DFT results

We ran PBEsol on the (100) tetragonal TiMoC surface (I-4m2) (4.2 Å thin film) and found that its calculated band gap is 0.00 eV.